Simulation summary

HfTi3C2N2 in P4mm, V substituting for Ti (site 1 of 3), 1 in 12; r2SCAN+rVV10; DOS within ~0.4 eV of EF 0.274 states/eV per atom; near-EF spin polarization 2.65 %; cell spin magnetic moment 1.366 Bohr magnetons; highest spin moment of any atom 1.546 Bohr magnetons
LaPtSn₂ in P2₁/m, #11, substitutional Bi on the Sn site (site 1 of 3), 1 in every 16 substituted; HSE06; DOS within ~0.4 eV of EF 0.282 states/eV per atom